Simulation summary

r2SCAN meta-GGA gives PdCu$_3$InBi in P$\bar{6}$m2 (at 4 GPa) a cell volume per atom of 16.4 Å³/atom.
DFT (PBE) gives LiPbTiH6 in P4/nmm a cell volume per atom of 11.7 Å³/atom.
DFT (PBE) gives MgZrO3 in I4/mcm a cell volume per atom of 12.7 Å³/atom.
DFT (PBE) predicts that Nb$_2$WRuO$_8$ in Cmm2 has a cell volume per atom of 11.5 Å³/atom.
PET-OMAD-S (machine-learned potential) gives GeSi$_4$C$_5$ in R3m a cell volume per atom of 10.7 Å³/atom.
DFT (PBEsol) predicts that La$_2$FeAlO$_6$ in R$\bar{3}$ (-0.8% biaxial strain in the (0001) plane) has a cell volume per atom of 10.7 Å³/atom.
r2SCAN meta-GGA predicts that AuGaSTe in Fmmm (at 1 GPa) has a cell volume per atom of 22.1 Å³/atom.
DFT (PBEsol) predicts that In3Ga3N4Sb2 in Cm (+1.5% biaxial strain in the (100) plane) has a cell volume per atom of 18.1 Å³/atom.